{"formula": "MgHfO3 (magnesium hafnate)", "sg": "R-3", "case": "at the lattice parameters of CdHfO3", "xc": "r2SCAN+D3(BJ)", "remark": "without LO-TO splitting", "top optical phonon [cm⁻¹]": 606}